First-principles data

Task: estimate the DFT-PBEsol result for the (110) surface plane of ordered FeGe0.5Si0.5 (P4/mmm) (no spin).
Answer: work function 4.86 eV

Q: What does DFT-HSE06 give for MgBeSn2P4 (I-4)?
A: The computed smallest direct gap is 1.96 eV, the computed band gap including spin-orbit coupling is 1.86 eV, the mass per unit volume is 3.69 g/cm^3 and the decomposition energy ΔEd (compound minus competing phases) is 36 meV/atom.

Q: What does r2SCAN+rVV10 give for the (001) surface plane of GaOY3 (Cmcm)?
A: The work function is 2.73 eV.

Task: estimate the the study of a defect (r2SCAN, against HSE06's band edges) result for Cl_i in O4SiZn2 (Pbca).
Answer: E_f(defect) at EF = (EV + EC)/2 for the most favorable chemical potentials 4.14 eV and midgap interstitial formation energy E_form relative to the elemental phase 2.94 eV

Q: What does r2SCAN+rVV10 give for Sr3Zn (P4/mmm) (no spin)?
A: The mass per unit volume is 3.32 g/cm^3, the cohesive energy Ec is 1.96 eV atom⁻¹ and the density of states at the Fermi level is 0.804 per eV per atom.

Task: estimate the G₀W₀@r2SCAN (with r2SCAN's spin-orbit coupling added) result for BiRuTe (P2_1/c).
Answer: computed minimum direct band gap (G0W0+SOC) 0.90 eV and computed offset of the smallest direct gap above the band gap in G0W0 with SOC 0.19 eV

Q: What does DFT-HSE06 give for Ba2CaO6Pd3 (Fmmm)?
A: The computed band gap Eg is 3.06 eV.

Task: estimate the DFT-r2SCAN result for Bi2Ca4O (I4/mmm).
Answer: crystal elongation from the Wulff construction 1, flatness of the minimum-surface-energy crystal shape 1.64, largest {hkl} Wulff area fraction 42 %, average surface energy γ_avg of the Wulff particle 0.62 J/m2, formation energy of a 5-nanometer particle -1.592 eV atom⁻¹ and sphericity of the equilibrium crystal shape 0.87

Q: What does DFT-HSE06 give for GeSi53 (F-43m)?
A: The mass per unit volume is 2.38 g/cm^3 and the decomposition energy ΔEd (compound minus competing phases) is 1 meV/atom.

Q: What does r2SCAN+rVV10 give for As2K4Zn (R-3m)?
A: The bulk modulus B0 is 18 GPa.

Q: What does DFT-HSE06 give for LaBi3S6 (P21/m)?
A: The computed smallest direct gap is 2.02 eV and the computed band gap including spin-orbit coupling is 1.27 eV.

Task: estimate the DFT-r2SCAN result for V15RuP64 (C2).
Answer: mass per unit volume 3.57 g/cm^3, decomposition energy ΔEd (compound minus competing phases) 5 meV/atom and cohesive energy Ec 4.11 eV atom⁻¹

Task: estimate the DFT-r2SCAN result for CoFeHo (Imma).
Answer: vF (rms) 3.84 10⁵ m/s, ωp,a 3.87 eV, plasma frequency along the b axis 3.40 eV and plasma frequency ωp along c 3.33 eV

Task: estimate the r2SCAN+rVV10 result for double perovskite CdO6Sr2Te.
Answer: V/N 13.6 Å³ per atom

Task: estimate the DFT-r2SCAN result for Rh2Sc3Y2 (C2/m).
Answer: formation energy from the elements -0.60 eV atom⁻¹

Q: What does HSE06 with spin-orbit coupling give for Ag2In2Se3S (C2)?
A: The computed band gap Eg is 1.13 eV.

Task: estimate the DFT-r2SCAN result for InO (I4/mmm).
Answer: bulk modulus B0 96 GPa

Task: estimate the r2SCAN+rVV10 result for the (001) surface of Ba2In5P5 (Pnma).
Answer: surface energy per unit area 0.79 J/m2

Task: estimate the r2SCAN+D4 result for 1T-TiTe2 (P-3m1).
Answer: magnetic moment per atom 0.00 μ_B/atom

Task: estimate the DFT-r2SCAN result for the (111) surface plane of spinel Lu2MgSe4.
Answer: surface energy per unit area 0.76 J/m2

Task: estimate the DFT-HSE06 result for HgMgP4Si2 (I-4).
Answer: formation energy from the elements -0.33 eV atom⁻¹

Task: estimate the r2SCAN+U result for the (01-1) surface plane of AsMo15O48Y16 (P-1).
Answer: surface energy per unit area 1.56 J/m2

Task: estimate the DFT-r2SCAN result for kesterite Cu2MgSe4Sn.
Answer: r2SCAN-calculated ε_inf 11.07

Q: What does DFT-HSE06 give for C6H10O2N2·H2O (P-1)?
A: The computed band gap Eg is 6.12 eV.

Q: What does DFT-r2SCAN give for Ga2Sm (P6/mmm)?
A: The crystal elongation from the Wulff construction is 1, the flatness of the minimum-surface-energy crystal shape is 1.086, the average surface energy γ_avg of the Wulff particle is 1.16 J/m2, the formation energy of a 5-nanometer particle is -0.604 eV atom⁻¹ and the sphericity of the equilibrium crystal shape is 0.91.

Q: What does optB86b-vdW give for 1T-S2Ti (P-3m1)?
A: The mass per unit volume is 3.29 g/cm^3, the decomposition energy ΔEd (compound minus competing phases) is -18 meV/atom and the density of states at the Fermi level is 0.13 per eV per atom.
When S2Ti (P-3m1) is measured, the density is 3.22 g/cm³ (hexagonal).

Task: estimate the DFT-r2SCAN result for Al18BiMn8Ni9 (C2/m).
Answer: formation energy from the elements -0.40 eV atom⁻¹

Q: What does DFT-r2SCAN give for ScInGaAlO6 (Pna21) (no spin)?
A: The formation energy from the elements is -2.73 eV atom⁻¹.

Q: What does DFT-HSE06 give for thortveitite-type Sc2Ge2O7 (C2/m)?
A: The computed smallest direct gap is 6.37 eV.

Task: estimate the r2SCAN+rVV10 result for BaN6 (P2_1/m).
Answer: formation energy from the elements -0.29 eV atom⁻¹
Measurements on it find a formation enthalpy of -22.3 kJ/mol, or -0.033 eV/atom (monoclinic, 298 K).

Q: What does DFT-r2SCAN give for B3BeTi2 (Pmm2)?
A: The V/N is 9.1 Å³ per atom.

Q: What does DFT-r2SCAN give for BeNi15Si24 (P3m1)?
A: The bulk modulus B0 is 166 GPa.